In4Se3S (P3m1), +1% strain along the [1-100] axis, no transverse cell relaxation by r2SCAN+D4 => calculated minimum direct band gap 0.736 eV
Sc5PtSb3 (P63/mcm) by PBE => unit-cell parameter a 8.721 angstrom, lattice parameter c 5.958 angstrom, crystal density 6.645 g/cm³, mean distance to the closest neighbouring atom 2.879 angstrom, shortest Sc–neighbor distance in the first coordination shell 2.736 angstrom, longest Sc–neighbour distance in the first coordination sphere 3.177 angstrom
HfSSe, sheet, +2% biaxial strain in its plane by HSE06@PBE => ionization potential (IP) 6.48 eV
TiMoAl4 (F222) by vdW-DF2 => calculated band gap 0.00 eV
Na2HgI4 (I-4), (001) in-plane biaxial strain of +2% by PBEsol => electron band mass 0.39 m0
CaH2O2, sheet, +1.5% biaxial strain in its plane by LDA => ionization potential (IP) 5.19 eV
NbTiC (P3m1) by SevenNet-l3i5 (machine-learned potential) => VRH shear modulus G 69.40 GPa, Young's modulus E in the Hill approximation 177.0 GPa, elastic constant C11 245.5 GPa, elastic constant C12 62.08 GPa, elastic constant C13 77.64 GPa, elastic constant C33 257.9 GPa
In2Ga5P7 (R3m), (0001) in-plane biaxial strain of +0.75% by PBE => unit-cell parameter a 4.012 angstrom, lattice parameter c 68.30 angstrom, crystal density 4.160 g/cm³, mean distance to the closest neighbouring atom 2.408 angstrom, shortest Ga–neighbor distance in the first coordination shell 2.375 angstrom, longest Ga–neighbour distance in the first coordination sphere 2.436 angstrom
LiAgB2Si2 (P-3m1), in the LiCuB2Si2 lattice by TPSS => electronic density of states near the Fermi level (within about 0.2 eV) 0.139 states/eV per atom
HfZr3S8 (R-3m) by PBEsol => cell volume per atom 18.4 Å³ per atom
Si2N2O (Cmc21), +1% uniaxial strain along [100] by HSE06@PBE => calculated band gap 6.31 eV
Hf3SnO8 (Pmm2) by PBE (remark: doubtful) => direction-averaged hole mass m_h (harmonic mean) 1.450 m0